First-principles data

- Ti2NiAl3, (10-10) film, about 9 Å thick (on the ordered crystal's own axes), with Cu for the outermost Al: DFT-PBEsol density of electronic states g(E) within roughly 0.2 eV on either side of the Fermi level 0.957 states/eV per atom, spin polarization around the Fermi energy -9.39 %, maximum local spin moment 0.461 μB
- rhombohedral Ga4CoRh2La (11-20) (R-3m, rhombohedral), 10.4 Å thick: DFT-r2SCAN WF 4.07 eV